First-principles data

InGaZnO4 with an amorphous structure, Zn atom (with a share of the trapped electrons; neighbours O at 1.99, 2.02, 2.04 and 2.19 Å; nearest metal In at 2.73 Å; 2.15 Å from the defect) at an O vacancy (charge 0; the missing O was bonded to 2 In, 1 Ga and 1 Zn; nearest metals In at 2.1 Å, Zn at 2.2 Å, In at 2.3 Å, Ga at 2.4 Å and Zn at 3.3 Å) by r²SCAN (remark: such values missed their lab check; a learned potential made the glass) -> ⁶⁷Zn NMR quadrupolar coupling parameter C_Q 8.9 MHz, electric field gradient asymmetry parameter 0.32